Calculated properties

## Nb3Ge in P42/n
r²SCAN results
Nb 4d PDOS at E_F (states/eV/Nb atom): 0.69
Ge 4s PDOS at E_F (states/eV/Ge atom): 0.012
Ge 4p PDOS at E_F (states/eV/Ge atom): 0.10

## SrRhZn2 in Cmcm
r²SCAN results
11 component of the elastic stiffness tensor in Voigt notation: 109 GPa
12 component of the elastic stiffness tensor in Voigt notation: 26.7 GPa
13 component of the elastic stiffness tensor in Voigt notation: 54.0 GPa
22 component of the elastic stiffness tensor in Voigt notation: 78.7 GPa
23 component of the elastic stiffness tensor in Voigt notation: 29.2 GPa
33 component of the elastic stiffness tensor in Voigt notation: 75.8 GPa